Cr<sub>2</sub>YHoO<sub>8</sub> (F222) by r2SCAN+U -> shortest Cr–O distance 1.69 Å, shortest Ho–O distance 2.29 Å, shortest Y–O distance 2.30 Å
BiGa<sub>2</sub>Sr<sub>5</sub> (I4/mcm) by r²SCAN -> mean atoms-in-molecules (AIM) basin volume for Sr 25.1 Å3, mean atoms-in-molecules (AIM) basin volume for Ga 45.5 Å3, mean atoms-in-molecules (AIM) basin volume for Bi 66.6 Å3
C<sub>6</sub>H<sub>8</sub>BaO<sub>10</sub>S<sub>2</sub> (P-1) by r2SCAN+rVV10 -> electron effective mass at 13° from the c axis 15 m_0, m<sub>e</sub>* at 14° from the (100) plane normal 23 m_0
SnBa<sub>3</sub>As<sub>4</sub> (Pnma) by r2SCAN+rVV10 -> centroid of the occupied As 4s PDOS (E<sub>VBM</sub> = 0) -9.93 eV, number of 4p electrons per arsenic atom in filled states 4.3, centroid of the occupied As 4p PDOS (E<sub>VBM</sub> = 0) -1.82 eV
Mg<sub>5</sub>CuO<sub>6</sub> (C2/m) by r2SCAN + spin-orbit coupling -> orbital moment μ<sub>L</sub> of Cu for b-axis magnetisation 0.029 μB, orbital moment of Cu with magnetisation in the [0.99 0 1] direction 0.029 μB
PaCaLi<sub>2</sub>S<sub>4</sub> (I-4m2) by r²SCAN -> volume 21.4 Å³ per atom
MnAg<sub>2</sub>BaBr<sub>8</sub> (P-1) by r2SCAN+U+rVV10 -> E above hull 63 meV atom⁻¹, volumetric mass density 4.85 g/cc
NpB<sub>3</sub>H<sub>12</sub> (Fm-3c) by r²SCAN -> mean atoms-in-molecules (AIM) charge on Np 2.02 e, mean atoms-in-molecules (AIM) charge on B 1.81 e, mean atoms-in-molecules (AIM) charge on H -0.62 e
Pd<sub>9</sub>Mn<sub>2</sub>Te (P4/mmm) by r²SCAN -> mean atoms-in-molecules (AIM) basin volume for Mn 11.0 Å3, mean atoms-in-molecules (AIM) basin volume for Pd 16.1 Å3, mean atoms-in-molecules (AIM) basin volume for Te 18.7 Å3
Tl3Mg2PaSe6 (C2/m) by r2SCAN+rVV10 -> effective mass of holes along c* 0.27 m_0, hole effective mass along the a axis 1.4 m_0, effective mass of holes in the b direction 1.5 m_0
Ag<sub>2</sub>SrSi<sub>2</sub> (I4/mmm) by r²SCAN -> principal EFG component V<sub>zz</sub> at the Si site -0.10 ×10²¹ V/m², silicon electric field gradient (EFG) asymmetry parameter 0.00
Fe<sub>2</sub>MnV (F-43m) by r²SCAN -> interband ε<sub>2</sub> at 0.5 eV 50, interband ε<sub>2</sub> at 0.75 eV 45, interband ε<sub>2</sub> at 1 eV 34, interband ε<sub>2</sub> at 1.25 eV 29, interband ε<sub>2</sub> at 1.5 eV 29, interband ε<sub>2</sub> at 2 eV 29
LaYS3 (Pnma) by r2SCAN+rVV10 -> bulk modulus K 72 GPa
V<sub>2</sub>Ga<sub>3</sub>Y<sub>3</sub>O<sub>12</sub> (C2/c) by r2SCAN+U -> volume 11.7 Å³ per atom
NaPbScF6 (P-31c) by r²SCAN -> computed E<sub>g</sub>^dir (with SOC) 5.14 eV
Bi<sub>2</sub>AgF<sub>11</sub> (Ibam) by r²SCAN -> R(450 nm) 23 %, R(550 nm) 18 %, R(633 nm) 15 %, R(650 nm) 14 %
RuVAs (P-62m) by r²SCAN -> principal EFG component V<sub>zz</sub> at the V site 5.66 ×10²¹ V/m², vanadium electric field gradient (EFG) asymmetry parameter 0.35, size of the V NMR quadrupolar coupling C<sub>Q</sub> 7.12 MHz, V NQR frequency ν<sub>NQR</sub> (highest line) 1.51 MHz, principal EFG component V<sub>zz</sub> at the Ru site -2.03 ×10²¹ V/m², ruthenium electric field gradient (EFG) asymmetry parameter 0.71
CaYIr (C2/m) by r²SCAN -> free-carrier plasma energy without interband screening 2.99 eV, smallest eigenvalue of the unscreened plasma frequency tensor 2.71 eV, first (lowest) plasmon energy 10.84 eV, total solar absorptance of an opaque surface 49 %, visible transmittance T<sub>vis</sub> at a film thickness of 10 nm 31 %, spectral width of the indefinite-permittivity range 0.00 eV
CaSeO<sub>4</sub>·2H<sub>2</sub>O (C2/c) by r2SCAN+rVV10 shifted to the HSE06 gap -> energy at which direct absorption first reaches 1 per micrometre 6.50 eV, computed absorption onset relative to the band gap 0.08 eV, energy at which direct absorption first reaches 10 per micrometre 7.37 eV, direct absorption coefficient at 589 nm 0.00 per μm, ideal solar conversion efficiency of a 0.5 micron thick PV cell without phonon-assisted absorption 0.0 %
Mn2SnSe4 (Pnma) by r2SCAN+rVV10 -> computed E<sub>g</sub> (direct) 0.64 eV, bandgap calculated with spin–orbit coupling (SOC) 0.54 eV
Al<sub>3</sub>Au<sub>2</sub>Ba (Cmcm) by r²SCAN -> Ba 5d partial density of states at the Fermi level per eV per Ba atom 0.38, Au 5d partial density of states at the Fermi level per eV per Au atom 0.054, Al 3p partial density of states at the Fermi level per eV per Al atom 0.20
Pt12Zn3Ga (P4/mmm) by r²SCAN -> bandgap calculated with spin–orbit coupling (SOC) 0.00 eV
GaPd<sub>2</sub>Sc (Fm-3m) by r²SCAN -> free-carrier plasma frequency 6.01 eV, Fermi velocity v<sub>F</sub> (rms) 6.86 ×10⁵ m/s, ρ<sub>0</sub> × λ 9.47 ×10⁻¹⁶ Ω m²
Gd<sub>2</sub>O<sub>2</sub>CN<sub>2</sub> (P6<sub>3</sub>/mmc) by r²SCAN -> m<sub>e</sub>* in the ab plane 4.5 m_0, c-axis electron effective mass 18 m_0